Simulation summary

Q: What does r2SCAN give for half-Heusler PdYSb?
A: The mean net atomic charge of Y from Bader analysis is 1.74 e, the mean net atomic charge of Pd from Bader analysis is -1.05 e and the mean net atomic charge of Sb from Bader analysis is -0.69 e.

Q: What does r²SCAN+rVV10 give for Ac2Ba2Te5 (Cmce)?
A: The mean net atomic charge of Ba from Bader analysis is 1.41 e, the mean net atomic charge of Ac from Bader analysis is 1.88 e and the mean net atomic charge of Te from Bader analysis is -1.32 e.

Q: What does r2SCAN give for PdLa2Ca (Pnma)?
A: The mean net atomic charge of Ca from Bader analysis is 1.20 e, the mean net atomic charge of La from Bader analysis is 0.43 e and the mean net atomic charge of Pd from Bader analysis is -2.07 e.

Task: estimate the r2SCAN result for Au5Zn3In (P63/mcm).
Answer: mean net atomic charge of Au from Bader analysis -0.50 e, mean net atomic charge of Zn from Bader analysis 0.62 e and mean net atomic charge of In from Bader analysis 0.65 e

Q: What does r2SCAN give for Al3ZnLa3 (C2/m)?
A: The mean net atomic charge of La from Bader analysis is 1.18 e, the mean net atomic charge of Zn from Bader analysis is -1.06 e and the mean net atomic charge of Al from Bader analysis is -0.83 e.

Task: estimate the r2SCAN result for Pu4C2Cl5 (Immm).
Answer: mean net atomic charge of Pu from Bader analysis 1.61 e, mean net atomic charge of C from Bader analysis -1.30 e and mean net atomic charge of Cl from Bader analysis -0.77 e

Q: What does r²SCAN+rVV10 give for ordered HgTe0.2S0.8 (P3m1)?
A: The mean net atomic charge of Hg from Bader analysis is 0.51 e, the mean net atomic charge of Te from Bader analysis is -0.16 e and the mean net atomic charge of S from Bader analysis is -0.59 e.

Task: estimate the r2SCAN result for Zn2NiSr (R-3m).
Answer: mean net atomic charge of Sr from Bader analysis 1.35 e, mean net atomic charge of Ni from Bader analysis -0.69 e and mean net atomic charge of Zn from Bader analysis -0.33 e

Task: estimate the r²SCAN+rVV10 result for TaCsI6 (C2/c).
Answer: mean net atomic charge of Cs from Bader analysis 0.84 e, mean net atomic charge of Ta from Bader analysis 1.92 e and mean net atomic charge of I from Bader analysis -0.46 e

Q: What does r2SCAN give for V8Nb3Sb (P3m1)?
A: The mean net atomic charge of Nb from Bader analysis is 0.40 e, the mean net atomic charge of V from Bader analysis is -0.03 e and the mean net atomic charge of Sb from Bader analysis is -0.92 e.

Task: estimate the r2SCAN result for CuFe2Ge2 (Pmma).
Answer: mean net atomic charge of Fe from Bader analysis 0.20 e, mean net atomic charge of Cu from Bader analysis -0.04 e and mean net atomic charge of Ge from Bader analysis -0.18 e

Q: What does r2SCAN give for Pt3Ge2 (Pnma)?
A: The mean net atomic charge of Pt from Bader analysis is -0.47 e and the mean net atomic charge of Ge from Bader analysis is 0.71 e.

Q: What does r2SCAN give for Ti4MnS8 (C2/m)?
A: The mean net atomic charge of Mn from Bader analysis is 1.27 e, the mean net atomic charge of Ti from Bader analysis is 1.79 e and the mean net atomic charge of S from Bader analysis is -1.05 e.

Task: estimate the r2SCAN result for AmPb6F15 (R3m).
Answer: mean net atomic charge of Pb from Bader analysis 1.62 e, mean net atomic charge of Am from Bader analysis 2.36 e and mean net atomic charge of F from Bader analysis -0.81 e

Task: estimate the r2SCAN result for Ag5PtY6 (Cmmm).
Answer: mean net atomic charge of Y from Bader analysis 1.62 e, mean net atomic charge of Pt from Bader analysis -2.33 e and mean net atomic charge of Ag from Bader analysis -1.48 e

Q: What does r²SCAN+rVV10 give for AuTeO4 (Cmmm)?
A: The mean net atomic charge of Au from Bader analysis is 1.14 e, the mean net atomic charge of Te from Bader analysis is 3.10 e and the mean net atomic charge of O from Bader analysis is -1.06 e.

Task: estimate the r2SCAN result for Cu4Pd2Y3 (C2/m).
Answer: mean net atomic charge of Y from Bader analysis 1.73 e, mean net atomic charge of Pd from Bader analysis -1.29 e and mean net atomic charge of Cu from Bader analysis -0.65 e

Q: What does r²SCAN+U give for KMn6(P3O10)(P2O7)2 (P21/m)?
A: The mean net atomic charge of K from Bader analysis is 0.89 e, the mean net atomic charge of Mn from Bader analysis is 1.62 e, the mean net atomic charge of P from Bader analysis is 3.88 e and the mean net atomic charge of O from Bader analysis is -1.58 e.

Task: estimate the r2SCAN result for Ni3Ta2Si (R-3m).
Answer: mean net atomic charge of Ta from Bader analysis 1.02 e, mean net atomic charge of Ni from Bader analysis -0.61 e and mean net atomic charge of Si from Bader analysis -0.21 e

Q: What does r²SCAN+rVV10 give for C16H13Br2NO (P21/m)?
A: The mean net atomic charge of C from Bader analysis is 0.10 e, the mean net atomic charge of H from Bader analysis is 0.09 e, the mean net atomic charge of O from Bader analysis is -1.21 e, the mean net atomic charge of N from Bader analysis is -1.29 e and the mean net atomic charge of Br from Bader analysis is -0.08 e.

Task: estimate the r²SCAN+rVV10 result for TiLaRbS4 (P21/m).
Answer: mean net atomic charge of Rb from Bader analysis 0.84 e, mean net atomic charge of La from Bader analysis 1.94 e, mean net atomic charge of Ti from Bader analysis 1.77 e and mean net atomic charge of S from Bader analysis -1.14 e

Task: estimate the r2SCAN result for ZnIr2Ge (P4/mmm).
Answer: mean net atomic charge of Ir from Bader analysis -0.68 e, mean net atomic charge of Zn from Bader analysis 0.62 e and mean net atomic charge of Ge from Bader analysis 0.74 e

Task: estimate the r2SCAN result for FeHf (Pm-3m).
Answer: mean net atomic charge of Hf from Bader analysis 1.29 e and mean net atomic charge of Fe from Bader analysis -1.29 e

Task: estimate the r2SCAN result for Sn4Ag3PdBa2 (P-4m2).
Answer: mean net atomic charge of Ba from Bader analysis 1.29 e, mean net atomic charge of Pd from Bader analysis -0.73 e, mean net atomic charge of Ag from Bader analysis -0.52 e and mean net atomic charge of Sn from Bader analysis -0.08 e